| Crystal | Space group | System | Theory | Calculated band gap [eV] | observed |
|---|---|---|---|---|---|
| zinc-blende GaP | F-43m | - | GW (G0W0 from PBEsol) | 2.10 | band gap 2.26 eV (cubic, 300 K) |
| Sc4AlInN6 | Cmmm, #65 | (010)-oriented surface, 20.2-Å-thick slab | PBEsol | 0.36 | - |
| CdI2-type MgI2 | P-3m1, #164 | - | r2SCAN+D3(BJ) | 4.11 | - |
| Sr3As4 | Fdd2, #43 | (010)-oriented surface, 4.4-Å-thick slab | r2SCAN | 1.31 | - |